Simulation summary

LAK on r2SCAN geometries gives an O atom (bonded to 2 In and 1 Ga; 2.69 Å from the defect) at interstitial H (charge -1; as H on metal; nearest metals Zn at 1.7 Å, In at 2.2 Å, In at 2.2 Å, Ga at 2.9 Å and In at 3.3 Å) in InGaZnO4 in a low-density amorphous state at 4.75 g/cm³ (remark: such values missed their lab check; a learned potential made the glass; usually not the lowest form at this charge; includes a lasting rearrangement of the glass) a C_Q(¹⁷O) of 5.17 MHz.